Computed values

MACE-MPA-0 (machine-learned potential) gives Pb3SiGe4 (space group P3m1, No. 156) (+0.75% [1-100] uniaxial strain) a cell volume per atom of 29.6 A^3/atom. GGA-PBEsol gives MoRu5 (space group Cm, No. 8) a cell volume per atom of 13.8 A^3/atom.